{"formula": "trigonal ordered In0.5Ga0.5P", "sg": "P3m1", "case": "+4.5% biaxial strain in the (0001) plane", "xc": "PET-OMat-S+D3(BJ) (machine-learned potential)", "min. optical phonon freq. at Γ (imag. as negative) [cm-1]": 47.74}
{"formula": "trigonal HfSeS", "sg": "P3m1", "xc": "r2SCAN meta-GGA", "m_e* [m₀]": 0.58}
{"formula": "cubic Ni3Pt", "sg": "Pm-3m", "case": "on the lattice of Ni3Fe", "xc": "DFT-LDA", "average DOS within approximately ±0.2 eV of the Fermi level [states/eV per atom]": 1.640, "spin polarization P close to the Fermi level [%]": -46.06, "largest atomic spin magnetic moment [Bohr magnetons]": 0.507}
{"formula": "orthorhombic FeCo3", "sg": "Cmmm", "case": "+1.2% biaxial strain in the (001) plane", "xc": "MEAM (force field)", "E_strain [meV atom⁻¹]": 3.591, "average in-plane normal stress (+ tensile, − compressive) [GPa]": 3.999}